DFT results

| Formula | Symmetry | System | Theory | Remark | Result |
|---|---|---|---|---|---|
| ZrMo2Se8 | P-3m1 | - | HSE06+D3(BJ) | - | theoretical minimum direct band gap 0.576 eV |
| Cr5Ir | P4/mmm | +3% biaxial strain in the (001) plane | PBEsol | doubtful | magnetic moment 0.29 μ_B/atom |